Simulation summary

CuO (space group P42/mmc); PBE+D3(BJ); DOS near EF (about ±0.2 eV) 0.567 states/eV per atom; mean Fermi velocity ⟨vF⟩ 2.899 10⁵ m/s
W3Nb (space group Cmmm, #65); WC; DOS near EF (about ±0.2 eV) 0.407 states/eV per atom; mean Fermi velocity ⟨vF⟩ 7.541 10⁵ m/s
Bi2Cu3Ag3 (space group Pmm2, #25), on the lattice of Ag3Cu3Sn2; DFT-PBE; DOS near EF (about ±0.2 eV) 0.273 states/eV per atom
RuOsB4 (space group Pmm2, #25), -2% biaxial strain in the (001) plane; DFT-PBEsol; DOS near EF (about ±0.2 eV) 0.212 states/eV per atom; strain energy 16.16 meV per atom; average of the two in-plane principal stresses (tension taken as positive) -14.99 GPa